Relaxed structures from a DFT study of CoCp2 adsorbed on hydroxylated bixbyite In2O3(111), with 3.4 bridging OH per nm²

They can include metastable forms and reference structures, such as a clean host or a free molecule. Learned potentials proposed many of the starting structures, and made any amorphous part.

A slab (C10CoH22In48O78, net moment 1 μB), relaxed in r2SCAN+rVV10 with the first 49 atoms held:
159
Lattice="14.3236 0 0 -7.1618 12.4046 0 0 0 32" pbc="T T F"
H 4.276 0.312 5.001
H 11.913 3.546 5
H 5.291 8.563 5
H 0.086 6.326 5.257
H -1.729 9.163 5.256
H 1.632 9.319 5.257
O 4.125 0.157 5.938
O 12.12 3.493 5.937
O 5.232 8.755 5.94
O -0.043 6.332 6.211
O 1.694 9.202 6.211
O -1.659 9.272 6.21
O 3.449 5.996 6.622
O -3.696 6.417 6.621
O 0.241 12.394 6.621
O 8.838 3.029 6.812
O 5.363 3.233 6.812
O 7.277 6.14 6.812
O 10.528 0.131 6.859
O 2.008 3.218 6.858
O 8.942 9.053 6.859
In -1.904 5.331 7.169
In 3.492 8.091 7.17
In -1.595 11.385 7.169
In 3.666 1.933 7.328
In 7.031 1.986 7.265
In 10.812 2.209 7.328
In 9.084 5.096 7.264
In 5.364 5.319 7.264
In 7 8.26 7.328
In -0.003 8.269 7.389
In 1.7 5.216 7.525
In -3.497 8.32 7.525
In 1.79 11.269 7.525
In 0.347 2.245 7.673
In -5.394 10.978 7.673
In 5.04 11.583 7.672
O 1.87 0.644 7.817
O 12.826 1.298 7.816
O 6.782 10.46 7.818
O -0.257 4.351 8.133
O 3.517 10.007 8.134
O -3.268 10.448 8.133
O 5.279 0.783 8.196
O 11.002 4.181 8.196
O 5.197 7.437 8.195
O -1.653 7.294 8.305
O 1.667 7.327 8.305
O -0.021 10.185 8.306
O 7.315 2.247 9.329
O 5.449 4.944 9.33
O 8.719 5.213 9.33
O 10.555 1.848 9.53
O 3.481 2.337 9.53
O 7.442 8.217 9.53
O 1.938 4.878 9.695
O -3.91 8.282 9.695
O 1.965 11.644 9.695
O 0.29 2.023 9.856
O -5.559 11.139 9.856
O 5.259 11.645 9.856
In 2.056 0.87 10.17
In 5.414 1.28 10.204
In 12.538 1.345 10.169
In 10.505 4.05 10.204
In 5.56 7.072 10.203
In 6.884 10.185 10.169
In -0.002 4.139 10.317
In -3.581 10.333 10.314
In 3.574 10.332 10.321
In 7.161 4.135 10.363
In 1.786 6.92 10.448
In -2.065 7.394 10.446
In 0.275 10.491 10.448
In 8.763 1.202 10.454
In 3.819 4.212 10.455
In 8.897 6.989 10.458
O -0.3 6.256 10.779
O 1.893 9.015 10.785
O -1.599 9.531 10.769
O -1.932 3.389 10.961
O 5.19 9.036 10.962
O -3.263 12.38 10.962
O 6.875 0.052 11.132
O 10.842 5.93 11.137
O 3.765 6.419 11.132
O 5.607 3.035 11.38
O 8.889 3.339 11.38
O 6.986 6.03 11.381
O 12.644 0.941 12.32
O 1.655 0.98 12.322
O 7.184 10.475 12.322
O 9.141 0.854 12.457
O 0.264 3.96 12.515
O 3.331 4.057 12.458
O 9.015 7.485 12.463
O -3.865 10.192 12.514
O 3.596 10.649 12.523
O 1.496 6.945 12.813
O -1.892 7.635 12.814
O 0.39 10.234 12.793
In -0.372 6.049 12.947
In -1.74 9.704 12.93
In 2.101 9.054 12.96
In -1.696 3.057 13.119
In 5.361 9.4 13.12
In -3.667 12.343 13.121
In 7.16 12.401 13.209
In 7.338 0.021 13.31
In 3.511 6.033 13.311
In 10.638 6.34 13.317
In 8.969 2.962 13.446
In 5.243 3.151 13.446
In 7.272 6.283 13.448
In 10.837 0.176 13.462
In 1.895 2.929 13.463
In 8.753 9.293 13.464
O -2.013 5.062 13.801
O 3.791 8.117 13.796
O -1.771 11.615 13.805
O 7.066 2.12 13.915
O 8.953 5.054 13.916
O 5.468 5.219 13.916
O 3.682 1.836 14.064
O 10.891 2.269 14.063
O 6.917 8.294 14.068
O 0.029 1.937 14.412
O -5.497 11.404 14.412
O 5.467 11.462 14.414
O 2.257 4.732 14.79
O -4.18 8.067 14.798
O 1.927 12.001 14.795
H -0.106 1.936 15.366
H 5.539 11.348 15.367
H -5.426 11.519 15.365
H 9.024 0.188 15.554
H 2.779 4.485 15.561
H 9.66 7.726 15.559
H -0.759 10.306 15.708
H -2.089 7.961 15.778
C -1.012 8.074 15.816
C 1.094 9.054 15.788
C -0.306 9.324 15.767
H 1.866 9.811 15.801
C -0.047 7.037 15.909
C 1.249 7.644 15.937
H -0.25 5.979 15.996
H 2.186 7.116 16.018
Co 0.132 8.341 17.493
H -0.965 10.492 18.886
C -0.465 9.545 19.023
H 1.697 10.109 19.03
H -2.172 8.092 19.082
C -1.109 8.27 19.133
C 0.939 9.346 19.109
H 2.13 7.458 19.227
C 1.166 7.943 19.201
H -0.259 6.216 19.303
C -0.103 7.282 19.252
